DFT results

[evGW0@r²SCAN] Be2Al2Si2P5N (P1): calculated band gap = 1.92 eV
[DD-r²SCANH] SnZrO4 (P-421m), m/n superlattice, m = 2, n = 2: calculated band gap = 5.46 eV